Within HSE06, Si4C3Ge [No. 121] is found to have a theoretical energy gap of 0.81 eV.

Within PBEsol+D3(BJ), NaZnSeH [No. 166] is found to have an effective mass of electrons of 0.18 m_e.

BaSrCa2N8 [No. 3] was studied in r²SCAN, where its crystal density equals 3.893 g/cm³, its average nearest-neighbor distance ⟨dNN⟩ equals 1.628 angstrom, its unit cell dimension a equals 6.570 angstrom, its length of lattice vector b equals 4.102 angstrom, its c equals 6.795 angstrom and its conventional unit-cell parameter β equals 103.7 °.

Within r²SCAN, Ag2ZnSiSe4 [No. 31] is found to have a formation energy per atom of -0.45 eV atom⁻¹.